DFT results

| Compound | Symmetry | System | Theory | Remark | Result |
|---|---|---|---|---|---|
| ordered BiSbS$_{1.5}$Te$_{1.5}$ | Cm | +0.75% strain applied along the [010] axis | PBE+D3(BJ) | - | first-shell Bi bond distance (max.) 3.211 Å; ⟨ε$_⊥$⟩ -0.247 % |
| BaSrBi | Imm2 | -1.2% biaxial strain in the (100) plane | PBE | - | first-shell Bi bond distance (max.) 3.804 Å; out-of-plane strain normal to (100) 0.656 % |
| CuBiS2 | Pnma | - | PBE | - | first-shell Bi bond distance (max.) 2.701 Å |
| BiSbS$_3$ | C2 | under biaxial strain of +2.4% in the (100) plane | PBE | - | first-shell Bi bond distance (max.) 2.643 Å; out-of-plane strain normal to (100) -1.514 % |
| SrCaCd4Bi4 | P2/m | +3% biaxial strain in the (001) plane | PBEsol | - | first-shell Bi bond distance (max.) 3.444 Å; out-of-plane strain normal to (001) -2.474 % |
| Al$_4$P$_2$BiSb | Pmm2 | +1.2% strain applied along the [010] axis | PBEsol | - | first-shell Bi bond distance (max.) 2.681 Å; ⟨ε$_⊥$⟩ -0.317 % |
| Bi2Sb2P3I3 | Cm | -1% biaxial strain in the (001) plane | PBE+D3(BJ) | - | first-shell Bi bond distance (max.) 2.676 Å; out-of-plane strain normal to (001) 1.197 % |
| AlCoBi$_2$O$_6$ | Pmm2 | under biaxial strain of -0.8% in the (001) plane | rev-vdW-DF2 | not the ground state | first-shell Bi bond distance (max.) 2.321 Å; out-of-plane strain normal to (001) 0.894 % |
| BiAuNa$_4$S$_4$ | C2/m | -1.2% strain applied along the [010] axis | PBEsol | - | first-shell Bi bond distance (max.) 2.753 Å; ⟨ε$_⊥$⟩ 0.428 % |
| Bi$_2$Sn$_2$Ni$_3$ | Cm | pressurized to 6 GPa | PBEsol | - | first-shell Bi bond distance (max.) 2.751 Å; dilatation ΔV/V -5.087 % |
| In$_3$PAsBi | Pm | under biaxial strain of +0.8% in the (001) plane | PBE | - | first-shell Bi bond distance (max.) 2.915 Å; out-of-plane strain normal to (001) -0.469 % |
| Bi$_2$Se$_3$O$_{10}$ | C2/c | under biaxial strain of -3.6% in the (001) plane | PBE | - | first-shell Bi bond distance (max.) 2.293 Å; out-of-plane strain normal to (001) 1.352 % |
| CuBiTeSe | Pmc21 | +3% biaxial strain in the (100) plane | PBE | - | first-shell Bi bond distance (max.) 3.333 Å; out-of-plane strain normal to (100) -1.622 % |
| monoclinic BaBiO3 | C2/m | +1.5% biaxial strain in the (001) plane | r2SCAN | - | first-shell Bi bond distance (max.) 2.319 Å; out-of-plane strain normal to (001) -1.363 % |
| AgBiPCl | Pmn21 | -0.75% uniaxial strain along [100] | PBE+D3(BJ) | - | first-shell Bi bond distance (max.) 3.196 Å; ⟨ε$_⊥$⟩ 0.255 % |
| Ba$_8$NBi$_4$F | C2/m | +0.5% strain applied along the [001] axis | LDA | - | first-shell Bi bond distance (max.) 3.857 Å; ⟨ε$_⊥$⟩ -0.104 % |
| BiSb3Te6 | Cm | -1.2% biaxial strain in the (100) plane | PBE+D3(BJ) | - | first-shell Bi bond distance (max.) 3.195 Å; out-of-plane strain normal to (100) 1.343 % |
| In$_2$Al$_2$PBi$_3$ | Pmm2 | under biaxial strain of +1.2% in the (010) plane | PBEsol | - | first-shell Bi bond distance (max.) 2.889 Å; out-of-plane strain normal to (010) -0.950 % |
| Bi$_2$Se$_3$ (bismuth(III) selenide) | Pnma | - | PBE+D3(BJ) | - | first-shell Bi bond distance (max.) 3.390 Å |
| Ni3In2Bi2 | C2/m | +3% biaxial strain in the (100) plane | r2SCAN | - | first-shell Bi bond distance (max.) 3.082 Å; out-of-plane strain normal to (100) -3.201 % |
| Bi$_7$As$_3$ | Cm | under biaxial strain of -3% in the (010) plane | PBE | - | first-shell Bi bond distance (max.) 3.439 Å; out-of-plane strain normal to (010) 2.280 % |
| Bi$_2$TiS$_6$ | Fdd2 | - | PBE | - | first-shell Bi bond distance (max.) 2.717 Å |
| Ta$_2$InBiSe$_8$ | P2 | pressurized to 1.5 GPa | PBE+D3(BJ) | - | first-shell Bi bond distance (max.) 2.906 Å; dilatation ΔV/V -3.765 % |
| BiSbS$_2$I$_2$ | Pmn2$_1$ | +0.5% strain applied along the [100] axis | PBE+D3(BJ) | - | first-shell Bi bond distance (max.) 2.772 Å; ⟨ε$_⊥$⟩ -0.189 % |
| Ba2ZnAsBi | Ima2 | - | PBE | - | first-shell Bi bond distance (max.) 2.905 Å |
| Ba2BiTaO6 | C2/m | +1% biaxial strain in the (001) plane | PBEsol | - | first-shell Bi bond distance (max.) 2.351 Å; out-of-plane strain normal to (001) -0.976 % |
| ordered Bi$_2$Te$_{1.5}$S$_{0.5}$Se | Pm | -2% strain applied along the [001] axis | PBE+D3(BJ) | - | first-shell Bi bond distance (max.) 3.259 Å; ⟨ε$_⊥$⟩ 0.544 % |
| Bi$_2$SbGaTe$_6$ | Cm | under biaxial strain of +1% in the (100) plane | rev-vdW-DF2 | - | first-shell Bi bond distance (max.) 3.302 Å; out-of-plane strain normal to (100) -1.229 % |
| BiLi$_2$SbS$_4$ | Pmma | pressurized to 1.5 GPa | PBE | - | first-shell Bi bond distance (max.) 2.838 Å; dilatation ΔV/V -2.376 % |
| BiSb$_3$Se$_4$Te$_2$ | Pm | under biaxial strain of +0.8% in the (001) plane | PBE+D3(BJ) | - | first-shell Bi bond distance (max.) 3.183 Å; out-of-plane strain normal to (001) -0.865 % |
| ordered In$_{0.75}$Ga$_{0.25}$Bi | Pmm2 | under biaxial strain of -2.4% in the (100) plane | PBEsol | - | first-shell Bi bond distance (max.) 3.825 Å; out-of-plane strain normal to (100) 3.099 % |
| Ga6SbBi5 | Pmm2 | +1.6% uniaxial strain along [100] | r2SCAN | - | first-shell Bi bond distance (max.) 2.757 Å; ⟨ε$_⊥$⟩ -0.424 % |